Simulation summary

formula  space group  system  method  remark  result
hydrolytic cleavage of the Si–O bond in aqueous Si(CH<sub>3</sub>)<sub>3</sub>-OCH<sub>2</sub>CH<sub>3</sub>  -  extra explicit H2O: 3, medium: pure water, mechanism: direct with no adduct  ωB97M-V/C-PCM//B3LYP-D4  this method missed its lab check; the change with temperature is unreliable  log10 of the per-bond transition state theory rate in s⁻¹ at 80 °C in pure H2O -10.9; log10 of the per-bond transition state theory rate in s⁻¹ at 160 °C in pure H2O -8.1
Pbcn Hf<sub>0.5</sub>Zr<sub>0.5</sub>O<sub>2</sub> (010) slab in vacuum (4 cation layers)  -  orientation given in the axes of a 4.9 × 5.7 × 5.2 Å cell, Hf planes alternating with Zr planes, both faces clean  HSE06 on r²SCAN+rVV10 geometries  not checked against measurements; the k-mesh can miss a band edge  EA (bulk band edge, higher-vacuum-level surface) 2.40 eV; EA (bulk band edge, lower-vacuum-level surface) 2.24 eV
the reaction CH3NCH* → CH3N* + CH* on Si-terminated HfSi(210) (axes b < c < a)  -  -  r²SCAN+rVV10//rev-vdW-DF2  the same calculation in rev-vdW-DF2 missed its lab check  forward activation barrier from the adsorbed reactant 1.03 eV
cubic W  Im-3m  F interstitial (F<sub>i</sub>), most favorable position, F 4-fold coordinated by W  r2SCAN  -  minimum F-W distance 2.02 Å; distance from F to the nearest ideal W lattice site 1.77 Å
first transition state in the aqueous cleavage of the Si-O bond of Si(OH)3-OSiH3 (a cluster model of SiO2) by NH2OH (by its O)  -  3 further explicit waters, etchant at 1 mol/L, associative path; at this point: Si-O forms  ωB97M-V/SMD//B3LYP-D4  -  Wiberg bond index of the Si–O bond to the leaving group 0.65; IAO partial charge of the central Si 1.89 e; IAO-derived partial atomic charge on the O being displaced -1.03 e; forming-bond Si–O Wiberg index 0.19
neutral Si atom interacting with a neutral Ag atom in vacuum  -  energetically lowest electronic state obtained  scalar-relativistic r²SCAN  -  highest occupied molecular orbital (HOMO) energy at r = 1.8 Å -4.59 eV; highest occupied molecular orbital (HOMO) energy at r = 2 Å -4.56 eV; highest occupied molecular orbital (HOMO) energy at r = 2.2 Å -4.57 eV
α-Ga2O3  R-3c  Ni on Ga's site  DD-RSH-CAM  this method missed its lab check on levels  luminescence band width at 300 K for capture of an electron by the defect with charge 0 0.69 eV
the gas-phase dissociative ionization e⁻ + ZrCl2I → ZrCl2 + I⁺ + 2 e⁻  -  -  B2GP-PLYP-D3(BJ)//ωB97X-D3(BJ)  not checked against measurements; includes a large, rough spin-orbit shift  0 K thermochemical threshold energy 14.17 eV
HF-assisted hydrolysis of the Si–O bond in the SiO<sub>2</sub> cluster model Si(OH)F<sub>2</sub>-OSiH<sub>3</sub> in aqueous solution  -  3 extra explicit H2O, [etchant] = 1 M, associative pathway  r²SCAN-D4/SMD//B3LYP-D4  this method missed its lab check  ΔG‡(25 °C, largest rise from reactants or any earlier minimum) 47.9 kJ mol⁻¹; base-10 logarithm of the per-bond Eyring rate in s⁻¹ at 25 °C and an etchant concentration of 1 mol L⁻¹ 4.4
Al(C<sub>2</sub>H<sub>5</sub>)<sub>2</sub>Cl* on Al-terminated Al<sub>3</sub>Ta(110)  -  -  rev-vdW-DF2  some starts fell apart, so it may be short-lived  shortest bond between an Al atom of the adsorbate and an Al atom of the surface 2.72 Å; shortest Al-Ta distance (adsorbate Al, surface Ta) 2.76 Å; shortest C-Al distance (adsorbate C, surface Al) 2.12 Å; shortest Cl-Al distance (adsorbate Cl, surface Al) 2.40 Å; longest Al–C bond in the adsorbed species 2.44 Å; maximum C-C bond length within the adsorbate 1.54 Å
monoclinic O<sub>2</sub>Zr  P2<sub>1</sub>/c  O monovacancy (V<sub>O</sub>), charge -1, spin 1/2, on the O site with 4 Zr at a mean 2.21 Å, about C1 symmetry, nucleus: Zr with 6 O at 2.03 to 2.32 Å, 3.31 Å from the atom with the most spin  DD-PBE0 on HSE06 geometries  hardly checked against measurements for such a metal; much of the isotropic part may be the PAW potential's error; the isotropic part is numerically unsure by about 3 MHz; the orbital term is left out, and may be large; the isotropic part lacks core polarization  ⁹¹Zr isotropic hyperfine coupling constant 11.3 MHz
homolytic cleavage of the Pt–H bond in gaseous PtH  -  -  r²SCAN-D4//ωB97X-D3(BJ)  not checked against measurements; a ground state's spin is unsure  bond dissociation energy (BDE) at 0 K 3.53 eV